Q: What does r²SCAN+U shifted to the HSE06 gap give for NaMnVO4 (sodium manganese vanadium oxide) (space group No. 62)?
A: The index of refraction along a at a wavelength of 589 nm is 2.13, the refractive index along the b axis at 589 nm is 2.08 and the refractive index along the c axis at 589 nm is 2.15.